## gallium arsenide (GaAs), complex of an arsenic-on-gallium antisite and tin replacing gallium, charge +1, atom: Sn with 4 As at 2.57 to 2.61 Å, part of the defect
PBEsol ΔSCF on r2SCAN geometries results
remark: such values missed their lab check, which had only other elements; one k-point can split like atoms by about 0.3 eV
core-level Sn 3d binding-energy shift (relative to Sn on Ga's site at charge +1): -0.19 eV